Computed values

| Formula | Space group | Case | Functional | Remark | Result |
|---|---|---|---|---|---|
| MoCo2B4 | Immm | - | RPBE | not checked against measurements | λ 0.175; λ_tr along the a axis 0.166; transport e-ph coupling strength in the b direction, λ_tr,b 0.205; transport electron-phonon coupling strength λ_tr for current along c 0.174; ω_log 33.2 meV |
| tantalum | No. 229 | sulfur interstitial, under 1 bar each of H2S and H2, if no compound forms | r2SCAN meta-GGA | not checked against measurements; beyond the dilute limit, so only a formal value | common logarithm of the equilibrium S-to-host atom ratio in solid solution at 100 °C 0.8; common logarithm of the equilibrium S-to-host atom ratio in solid solution at 400 °C -0.7; common logarithm of the equilibrium S-to-host atom ratio in solid solution at 800 °C -1.2 |
| product-side complex in the gas-phase protolytic ligand exchange WBr₄F + HF → WBr₃F₂ + HBr | - | doublet | ωB97X-D3(BJ) | - | entropy relative to the separated reactants at 298 K and 1 bar -130.1 J/(mol K); Hirshfeld fragment charge (first reactant) 0.04 e; total spin population on the atoms of the first reactant 1.00 |
| amorphous LaAlO3 | - | reaction La-O + CH3OH → La-OCH3 + H-O of one molecule with one La-O bond, at one 2.64 Å bond picked as typical, with the attacked La bonded to 7 O, and the leaving O to 2 Al and 1 La at angles of 92° and 113° to the bond | r2SCAN on r2SCAN+rVV10 geometries | not checked against measurements; a learned potential made the glass; other bonds change too; the search is unsure in glasses with a metal | energy of the pre-reaction complex relative to the gas-phase molecule and the bare glass 2.19 eV |